DFT results

M06-SX predicts that MgIn₂SnN₄ in I4̄2m has an atomic volume of 14.5 A^3/atom. r²SCAN predicts that ordered Mg₁.₅Hg₀.₅Au in P4/mmm has an electronic density of states near the Fermi level (within about 0.2 eV) of 0.264 states/eV per atom. LAK gives BSe in Fm3̄m (remark: doubtful: it includes the strain energy of another functional's geometry) an energy difference ΔE with respect to the R3m phase of 1346 meV/atom. GGA-PBEsol gives Ti₂VW₃ in P4/mmm a lowest ω_opt(Γ) (< 0 if imaginary) of 49.24 cm-1. r²SCAN+D3(BJ) predicts that ZrS₃ in P2₁/m (uniaxially strained by -1.5% along [001]) has a calculated direct band gap of 1.541 eV. Experiment gives unstrained ZrS3 (ZrSe3 type, P21/m) a smallest direct gap of 2.57 eV (single crystal, E perpendicular to b, optical absorption). r²SCAN predicts that TaNb2WC4 in R3m (R3m order with 20% unlike pairs) has a lattice parameter a of 3.145 angstrom, a lattice parameter c of 30.76 angstrom, a density ρ of 11.32 g cm⁻³ and a ⟨dNN⟩ of 2.210 angstrom. GGA-PBEsol predicts that Co₂BiSbO₆ in R3̄ has an electronic density of states near the Fermi level (within about 0.2 eV) of 0.762 states/eV per atom, a spin polarization near the Fermi level of -99.98 % and a maximum local spin moment of 2.519 μB. GGA-PBEsol gives TaC in Cmcm (lattice parameters set to TaB values) an electronic density of states near the Fermi level (within about 0.2 eV) of 0.498 states/eV per atom and a ⟨vF⟩ of 6.363 10⁵ m/s.